First-principles data

YBiTe (I4/mmm) by r2SCAN+rVV10 (remark: metallic, and in good metals electrons carry most of the heat) → B/G ratio 1.83, longitudinal acoustic velocity 3.69 km/s, shear-wave speed cs 2.08 km/s, vm 2.31 km/s, Debye temperature 222 K, minimum lattice thermal conductivity 0.46 W/m·K
HgKPS₄ (P2₁/m) by r2SCAN+rVV10 → electron band mass 1.10 m₀
Au₄CuPd₇ (P1̄) by r2SCAN → occupation n_4d per Pd atom 9.4, barycentre of the filled part of the Pd 4d band referenced to the Fermi energy -2.15 eV, occupation n_3d per Cu atom 9.8, barycentre of the filled part of the Cu 3d band referenced to the Fermi energy -1.72 eV, occupation n_5d per Au atom 9.7, barycentre of the filled part of the Au 5d band referenced to the Fermi energy -4.00 eV
Ru₂CoSr₆O₁₂ (C2/m) by r2SCAN+U → electron band mass 43.00 m₀